{"compound": "Sr2LaMn2O7", "space_group": "I4mm, #107", "system": "Va(O)^{×} defect (site 4 of 5), calculated in a cell of 48 atoms", "method": "WC", "N(E) within ~0.4 eV of EF [states/eV per atom]": 0.147, "spin polarisation in the vicinity of the Fermi level [%]": 44.82, "total magnetic moment per cell [Bohr magnetons]": 29.86, "largest single-site spin moment (m_max) [Bohr magnetons]": 3.381}
{"compound": "CdZn7S6Te2", "space_group": "Cm, #8", "system": "Bi(Te) defect (next to 1 Cd and 3 Zn), on 1 of 4 sublattice sites", "method": "DFT-PBEsol", "calculated gap between the highest occupied and lowest unoccupied levels [eV]": 0.000}